| Crystal | System | Method | Remark | Activation barrier from the adsorbed state [eV] | Energy of the transition state above the separated reactants [eV] | Reverse activation energy [eV] |
|---|---|---|---|---|---|---|
| H-covered Si(110) surface, apart from the reacting sites | reaction NH3(g) → NH2* + H* (dissociative adsorption) at two bonded surface atoms (bare Si and bare Si), 1.25 nm² surface cell | HSE06-D3(BJ)//r2SCAN+rVV10 | r2SCAN+rVV10 missed its lab check on barriers | 1.16 | -0.43 | 1.98 |